DFT results

r2SCAN gives MgCo$_2$P in Pnma a partial DOS of Co 3d states at E$_F$ per eV and Co atom of 0.51 and a partial DOS of P 3p states at E$_F$ per eV and P atom of 0.11.